| crystal | system | method | remark | mean H-N ICOHP (added H bonded to 1 N) [eV] | mean H-N bond order ICOBI (added H bonded to 1 N) |
|---|---|---|---|---|---|
| restructured α-cristobalite-phase SiO₂(101) with NH₂ present, after adsorbing 3.7 HF per square nanometre | 1.63 nm² supercell | r²SCAN+rVV10 | from a provisional projection; the surface is metastable, as it has a lower form | -8.89 | 0.87 |